Calculated properties

According to optB86b-vdW, Ge2Si (space group P-62m) has a DOS within ~0.2 eV of EF of 0.462 states/eV per atom. According to MS1, Ni3Co2Cu (space group P-3m1) (lattice fixed to that of Ti3Co2Cu) has a DOS within ~0.2 eV of EF of 1.171 states/eV per atom, a spin polarization near EF of -67.22 % and a largest local magnetic moment (spin contribution) of 2.115 Bohr magnetons. According to GGA-PBEsol, SrAl2H2 (space group P-3m1) (lattice fixed to that of SrGa2H2) has a DOS within ~0.2 eV of EF of 0.075 states/eV per atom, a Drude plasma energy ħω_p averaged over directions of 2.238 eV, an unscreened plasma energy in the basal plane of 2.267 eV, an orientationally averaged ρλ figure of merit of 65.25 10⁻¹⁶ Ω m² and an ab-plane ρ × λ of 64.06 10⁻¹⁶ Ω m². According to GGA-PBEsol, PdAl2Se4 (space group P-42m) has a DOS within ~0.2 eV of EF of 0.642 states/eV per atom, a shear modulus (VRH average) of 8.17 GPa, a Hill-averaged Young's modulus of 23.02 GPa, a c11 of 50.60 GPa, a c12 of 46.52 GPa and a c13 of 30.72 GPa. At the WC level, In3BiTe4 (space group I4/mmm) (remark: doubtful) shows a DOS within ~0.2 eV of EF of 0.536 states/eV per atom. At the r2SCAN+rVV10+SOC level, HfSn2 (space group I4/mmm) (lattice fixed to that of NbSn2) shows a DOS within ~0.2 eV of EF of 0.748 states/eV per atom and a mean Fermi speed of 5.502 10⁵ m/s. According to optB88-vdW, Mg2YAu2 (space group I4/mmm) has a DOS within ~0.2 eV of EF of 0.538 states/eV per atom. According to r2SCAN+SOC, Ti7GaN2 (space group Fm-3m) has a DOS within ~0.2 eV of EF of 0.999 states/eV per atom. At the DFT-LDA level, Ti3CN2 (space group Immm) shows a DOS within ~0.2 eV of EF of 0.363 states/eV per atom. At the r²SCAN level, CaYCd2 (space group Fm-3m) shows a DOS within ~0.2 eV of EF of 0.549 states/eV per atom, a mean Fermi speed of 6.125 10⁵ m/s, a Drude plasma energy ħω_p averaged over directions of 4.999 eV and an orientationally averaged ρλ figure of merit of 13.37 10⁻¹⁶ Ω m². At the rVV10 level, Cu3Ir4Ge2 (space group P-3m1) shows a DOS within ~0.2 eV of EF of 0.577 states/eV per atom. At the DFT-LDA level, CoPt4Ni (space group P4/mmm) (+1.5% uniaxial strain along [100]) shows a DOS within ~0.2 eV of EF of 1.431 states/eV per atom, a spin polarization near EF of -30.66 % and a largest local magnetic moment (spin contribution) of 1.858 Bohr magnetons.